polar orthorhombic (Pca21) HfO2 with Al on 6.25% of the cation sites and compensating vacancies on 1.56% of the O sites, (111) film at -2% biaxial strain, one quasi-random Hf30Al2O63 cell, single domain, axis 1 the long one and 3 along the polarization as counted from fluorite by DFT-PBEsol (remark: not checked against measurements; the polar phase is strongly distorted) -> elastic constant C11 334 GPa, elastic constant C22 406 GPa, elastic constant C33 414 GPa, elastic constant C23 141 GPa, elastic constant C13 123 GPa, elastic constant C12 141 GPa
Mg-substituted wurtzite ZnS (8.33% cation-site substitution), no applied stress, one SQS realization with cell contents Zn44Mg4S48, uniformly poled (one domain) by DFT (LDA) (remark: not checked against measurements) -> elastic constant C11 131 GPa, elastic constant C12 64 GPa, elastic constant C13 51 GPa, elastic constant C33 155 GPa, elastic constant C44 29 GPa
polar orthorhombic (Pca21) ZrO2 with Sc on 6.25% of the cation sites and compensating vacancies on 1.56% of the O sites, (001) film with εxx = εyy = -3% in the film plane, one quasirandom Zr30Sc2O63 supercell, monodomain, index 1 for the long axis, index 3 for the polarization direction relative to fluorite by DFT (LDA) (remark: not checked against measurements) -> elastic constant C11 447 GPa, elastic constant C22 390 GPa, elastic constant C33 434 GPa, elastic constant C23 168 GPa, elastic constant C13 157 GPa, elastic constant C12 236 GPa
25% Zr-substituted polar orthorhombic HfO2 (Pca21) with layer-by-layer dopant filling of adjacent cation planes normal to a, fully relaxed Hf24Zr8O64 supercell, single-domain, x_1 along the long axis and x_3 along P, with P referenced to fluorite by DFT (LDA) (remark: not checked against measurements) -> elastic constant C11 426 GPa, elastic constant C22 413 GPa, elastic constant C33 395 GPa, elastic constant C23 139 GPa, elastic constant C13 134 GPa, elastic constant C12 172 GPa
In-substituted wurtzite AlN (8.33% cation-site substitution), no applied stress, one SQS realization with cell contents Al44In4N48, uniformly poled (one domain) by r2SCAN+rVV10 (remark: not checked against measurements) -> elastic constant C11 386 GPa, elastic constant C12 138 GPa, elastic constant C13 107 GPa, elastic constant C33 372 GPa, elastic constant C44 113 GPa
Sb-substituted wurtzite AlN (25% cation-site substitution), no applied stress, one SQS realization with cell contents Al36Sb12N48, uniformly poled (one domain) by r2SCAN+rVV10 (remark: not checked against measurements) -> elastic constant C11 256 GPa, elastic constant C12 111 GPa, elastic constant C13 103 GPa, elastic constant C33 302 GPa, elastic constant C44 85 GPa
polar orthorhombic Hf0.5Zr0.5O2 (space group 29) with a cation-site Ge fraction of 3.12%, zero stress, single Zr16Hf15GeO64 SQS, single domain, axis 1 ∥ long axis, axis 3 ∥ P (fluorite reference) by DFT (LDA) (remark: not checked against measurements) -> elastic constant C11 393 GPa, elastic constant C22 399 GPa, elastic constant C33 389 GPa, elastic constant C23 137 GPa, elastic constant C13 126 GPa, elastic constant C12 158 GPa
La-substituted wurtzite Al0.75Sc0.25N (8.33% cation-site substitution), single-domain (0001) epitaxial film, -2% biaxial strain, alloy modeled by one Al32Sc12La4N48 SQS by DFT (LDA) (remark: not checked against measurements) -> elastic constant C11 279 GPa, elastic constant C12 162 GPa, elastic constant C13 125 GPa, elastic constant C33 249 GPa, elastic constant C44 67 GPa
Gd-substituted wurtzite AlN (25% cation-site substitution), no applied stress, one SQS realization with cell contents Al36Gd12N48, uniformly poled (one domain) by r2SCAN+rVV10 (remark: not checked against measurements) -> elastic constant C11 279 GPa, elastic constant C12 130 GPa, elastic constant C13 116 GPa, elastic constant C33 272 GPa, elastic constant C44 80 GPa
(Ga, La)-codoped w-AlN with Ga on 12.5% and La on 12.5% of cation sites, no applied stress, one SQS realization with cell contents Al36Ga6La6N48, uniformly poled (one domain) by DFT-HSE06 (remark: not checked against measurements) -> elastic constant C11 303 GPa, elastic constant C12 129 GPa, elastic constant C13 107 GPa, elastic constant C33 308 GPa, elastic constant C44 85 GPa
(Zn, Zr)-codoped w-GaN with Zn on 16.7% and Zr on 16.7% of cation sites, no applied stress, one SQS realization with cell contents Ga32Zn8Zr8N48, uniformly poled (one domain) by DFT-HSE06 (remark: not checked against measurements) -> elastic constant C11 295 GPa, elastic constant C12 133 GPa, elastic constant C13 112 GPa, elastic constant C33 264 GPa, elastic constant C44 80 GPa
charge-compensated La/Ce co-doped polar orthorhombic Hf0.5Zr0.5O2 (Pca2_1) with La on 6.25% and Ce on 3.12% of cation sites and vacancies on 1.56% of O sites, zero stress, single Zr15Hf14La2CeO63 SQS, single domain, axis 1 ∥ long axis, axis 3 ∥ P (fluorite reference) by DFT-r2SCAN (remark: not checked against measurements) -> elastic constant C11 327 GPa, elastic constant C22 363 GPa, elastic constant C33 370 GPa, elastic constant C23 126 GPa, elastic constant C13 106 GPa, elastic constant C12 128 GPa